Calculated properties

- bare (0001)-oriented ruthenium surface, C atom (bonded to O and W, and to 2 Ru of the surface) of intact adsorbed W(CO)6, coverage 0.99 per nm²: r2SCAN on r2SCAN+rVV10 geometries (remark: at best metastable, as a reacted form is lower) ground-state q_Bader(C) 0.55 e, Bader charge of C with the core hole (hole charge included) -0.14 e, change in adsorbate Bader electron population from the ground state to the core-hole state (overestimates electron transfer) 1.05
- silanol-terminated SiO₂ (α-cristobalite, (101) face) with 4.9 single ≡Si–OH sites per nm², C atom (in C10H29N4Ta; bonded to 3 H and N; one of 6 alike) of reacted Ta(NtBu)(NMe2)3 (turned into C10H29N4Ta (with H2 from the slab, on O)), coverage 0.61 per nm²: r2SCAN on r2SCAN+rVV10 geometries (remark: other products may be lower) ground-state q_Bader(C) 0.37 e, Bader charge of C with the core hole (hole charge included) -0.76 e, change in adsorbate Bader electron population from the ground state to the core-hole state (overestimates electron transfer) 0.10, range (max − min) of C 1s shifts over like atoms in the initial-state approximation 0.57 eV